DFT results

MoO(CH$_{3}$)Cl$_{2}$* + H* → MoOCl$_{2}$* + CH$_{4}$* step on the (110) surface of Mo; harmonic transition-state theory on r2SCAN+rVV10//rev-vdW-DF2 (remark: the same calculation in rev-vdW-DF2 missed its lab check on barriers; a lower path, on which other bonds change too, may exist; the barrier may be far too high, as the path may not begin at the reactant's lowest pose; further bonds break past the saddle); log10 of the backward rate constant in s⁻¹ (300 °C, per site at unit coverages) 0.2